Calculations on a neutral H interstitial in PtAuGa2 (P-3m1) (36-atom cell) with DFT (r2SCAN) yield a greatest distance moved by any host atom of 0.269 angstrom.

With HISS, we obtain for the B1 Ir1(100) surface (#129) (slab thickness = 12.8 Å) a calculated bandgap of 0.00 eV.

Calculations on a (001) thin film of Mg1 Ni1 Sc1 (around 8 Å in thickness, indices relative to the ordered structure's axes, outermost Mg exchanged for Cd) with MS-PBEl yield a DOS near EF (about ±0.2 eV) of 0.835 states/eV per atom.

Calculations on the (001) surface of UMoC2 (Pnma) (5.5 Å film) with r²SCAN+SOC yield a work function φ of 4.80 eV.

Calculations on H1 S2 V1 (#160) with vdW-DF2 yield a calculated bandgap of 0.98 eV.

With TASK, we obtain for the (010) surface of IrAsTe (Pca21) (12.3 Å film) an EA of 4.00 eV.

Calculations on a neutral Te-on-Zn antisite defect (Te_Zn) (site 1 of 3) in Cd3 S4 Te2 Zn3 (#8) (36-atom supercell) with DFT (LDA) yield a calculated highest occupied to lowest unoccupied eigenvalue gap of 0.194 eV.

Calculations on Cu substituting for Fe (Cu_Fe) (site 2 of 2) in Fe4 Mn1 Ni15 (#123) (x_Cu = 25%) with PBEsol+DMFT yield a largest lasting magnetic moment of any d shell in the paramagnetic regime of 3.493 μB and a largest instantaneous d-shell magnetic moment of 3.660 μB.

Calculations on the Al4 As1 Ga1 P4(100) surface (#44) (slab thickness = 3.9 Å) with r²SCAN+D3(BJ) yield an EA of 3.62 eV.

Calculations on the Cu2 Sn1 Zr1(10-10) surface (#194) (slab thickness = 3.7 Å) with DFT-PBEsol yield a DOS near EF (about ±0.2 eV) of 0.444 states/eV per atom.

With BLYP, we obtain for FePt2Ni (P4/mmm) a DOS near EF (about ±0.4 eV) of 0.949 states/eV per atom, a spin polarization ratio near the Fermi energy of -55.90 % and a largest local magnetic moment (spin contribution) of 3.190 μB.

Calculations on Ca5 Ga1 (#123) with PET-MAD-S 1.6 (machine-learned potential) yield a formation enthalpy of -0.16 eV/atom.